{"formula": "low-density a-InGaZnO4 model with ρ = 5.24 g·cm⁻³", "case": "In atom (bonded to 5 O at 2.05 to 2.17 Å), defect-free, quenched sample 7", "xc": "DFT (r2SCAN)", "remark": "such values missed their lab check, which had only other elements; a learned potential made the glass", "quadrupole coupling C_Q of ¹¹⁵In [MHz]": 203, "field-gradient asymmetry η": 0.37}